First-principles data

## TaPtSe3Te (space group Cm), 2D sheet, 4-layer-thick film
rVV10 results
remark: doubtful
work function: 4.54 eV

## Mg2Ni4C (magnesium nickel carbide) (space group I4_1/amd), (001) slab, 16.8 Å thick layer
DFT-r2SCAN results
work function: 4.02 eV

## TiNi3Zn2 (space group P4/mmm), (110) surface, 5.8 Å film
DFT-r2SCAN results
work function: 4.40 eV

## intermetallic YHf2Rh3 (space group P4/mmm), (101) slab, 9.2 Å thick layer
DFT (LDA) results
work function: 3.91 eV

## intermetallic La2Rh2Bi, (100)-oriented slab, ~8 Å thick, indexed on the ordered crystal's axes
MS1 results
work function: 2.78 eV

## intermetallic Ag5Al (space group P-62m), (10-10) slab, 17.1 Å thick layer
r2SCAN-L results
work function: 4.08 eV

## intermetallic Ca3Pd2Au, (110)-oriented slab, ~7 Å thick, outermost Au replaced by Cu
DFT-PBEsol results
work function: 3.15 eV

## WP2 (space group C2/m), (110) surface, 8.7 Å film
DFT-PBEsol results
work function: 4.96 eV

## In3NSb2 (space group I-4m2), (100) slab, 8.4 Å thick layer
DFT (LDA) results
work function: 4.60 eV

## intermetallic MgZn6Ga2 (space group Immm), (010) slab, 3.7 Å thick layer
r2SCAN+D3(BJ) results
work function: 4.01 eV

## intermetallic CoCuInBi (space group Pmc2_1), (010) slab, 5.5 Å thick layer
DFT-HSE06 results
remark: doubtful
work function: 4.21 eV

## LaFe2Si (lanthanum iron silicide), (11-20)-oriented slab, ~8 Å thick, indexed on the ordered crystal's axes
DFT-PBEsol results
work function: 3.60 eV

## intermetallic RhPt (space group I4_1/amd), (110) slab, 5.4 Å thick layer
DFT-PBEsol results
work function: 5.16 eV

## Hf2Ni4ZnIn, (10-10) film, about 7 Å thick, with Pd for the outermost Ni
DFT-PBEsol results
work function: 4.11 eV

## CuBiO3 (copper bismuth oxide), (100)-oriented slab, roughly 10 angstroms thick, using the ordered phase's crystallographic axes, outermost bismuth atoms replaced by arsenic
DFT-r2SCAN results
work function: 6.49 eV

## LaPtGe2 (lanthanum platinum germanide) (space group Cmcm), (001) slab, 8.8 Å thick layer
r2SCAN+SOC results
work function: 3.89 eV